Calculated properties

## cubic YSe (100) on a cubic Laves phase HfMo₂ (100) substrate
r2SCAN+rVV10 results
W_sep: 2.18 J/m²
minimum distance across the interface d_min: 2.53 Å
work function difference (film minus the substrate): -1.18 eV